Computed values

formula	system	theory	remark	tail tilt angle θ from the surface normal [°]
Ta(110) (clean surface)	ordered monolayer of the thiol C10H5F17S (R-SH → RS* + ½ H2, R = 1H,1H,2H,2H-perfluorodecyl), grafting density 3.26 molecules/nm², 1 per simulation cell	rev-vdW-DF2	this kind of calculation missed its lab check; such tilts were far too large	36